Computed values

1. Cu1 La1 O2 in P63/mmc: r²SCAN static k value 12.2
2. Mn1 P1 Ta1 in Pnma: r²SCAN root-mean-square displacement of phosphorus atoms along a at 298 K 0.059 Å, rms displacement of P along the b axis at 298 K 0.057 Å, u_rms of P along c at 298 K 0.062 Å
3. CuPt-ordered InGaAs2, at 300 K: r2SCAN+rVV10 cubic anharmonic force as a percentage of the harmonic force at classical thermal displacements 17, percent 4-phonon contribution to τ⁻¹ of heat-carrying phonons 13, 100 × κ_C/(κ_P + κ_C) 0.00
4. CaNi2O3(O2) in Pmmn, at 600 K: r2SCAN+U phonon frequency at 50% of cumulative κ_lat (grain size 100 nm) 88 1/cm, phonon frequency at 90% of cumulative κ_lat (grain size 100 nm) 288 1/cm